At the ωB97X-D3(BJ) level, the reactant complex of the gas-phase ligand exchange Ru(Me-amd)2(CO)2 + AlCl3 → Ru(Me-amd)Cl(CO)2 + Al(Me-amd)Cl2 (singlet; Me-amd: N,N'-dimethylacetamidinate) shows a Ru-N distance (bond that the reaction breaks) of 2.09 Å, a Ru-N Mayer bond order (bond that the reaction breaks) of 0.79, a Al-Cl distance (bond that the reaction breaks) of 2.12 Å, a Al-Cl Mayer bond order (bond that the reaction breaks) of 1.08, a Ru-Cl distance (bond that the reaction forms) of 4.21 Å and a Ru-Cl Mayer bond order (bond that the reaction forms) of 0.00.